DFT results

Within HSE06 on r2SCAN geometries, an O atom (bonded to 2 In, 1 Ga and 1 Zn at 1.89 to 2.28 Å) in amorphous InGaZnO4 (cooled at 270 K/ps) (defect-free, quenched sample 5) (remark: such values missed their lab check; a learned potential made the glass) is found to have a C_Q (e²qQ/h) of ¹⁷O of -1.60 MHz.